First-principles data

1. ScGa2AlO6 (scandium gallium aluminum oxide) in Cm, external pressure of 10 GPa: GW (G0W0@PBE) computed direct band gap 5.229 eV
2. chalcopyrite CuInSe2 in I-42d, -0.75% (001) biaxial strain: DFT (r2SCAN) energy difference ΔE with respect to the unstrained lattice 0.568 meV/atom, average of the two in-plane principal stresses (tension taken as positive) -0.499 GPa
3. HfZr2GeO8 in P-4m2: DFT (PBEsol) computed Eg 1.1 eV
4. Cd2AsI in R3m: PBEsol+D3 volume 31 Å³ per atom
5. SrSnS3 (strontium tin sulfide) in P6_3/mmc: rSCAN (remark: doubtful: it includes the strain energy of another functional's geometry) enthalpy of formation -1.1 eV atom⁻¹
6. Al2S3 in R-3c, +1% biaxial strain in the (0001) plane: DFT (PBE) energy difference ΔE with respect to the unstrained lattice 2.195 meV/atom, average of the two in-plane principal stresses (tension taken as positive) 2.030 GPa
7. ZrGeN2 in P4/mmm: MACE-MPA-0 (machine-learned potential) C44 17.02 GPa, Hill-averaged Poisson ratio 0.354
8. Heusler Rh2MnSi: DFT (PBEsol) total magnetic moment per atom 1.2 μ_B/atom
9. Ta4WCN4 in P3m1: DFT (PBEsol) DOS near EF (about ±0.2 eV) 0.213 states/eV per atom
10. Y2ZrO5 (yttrium zirconium oxide) in C2/c: hybrid DFT (HSE06) computed direct band gap 6.086 eV
11. ordered ZnSn0.5Ge0.5O3 in R3, +2.25% (0001) biaxial strain, out-of-plane dimension fixed: MACE-MPA-0 (machine-learned potential) energy difference ΔE with respect to the unstrained lattice 13.60 meV/atom, average of the two in-plane principal stresses (tension taken as positive) 8.130 GPa
12. Au6CdZrSe6 (gold cadmium zirconium selenide) in R3, -0.75% (0001) biaxial strain: DFT (PBEsol) (0001) out-of-plane strain 0.535 %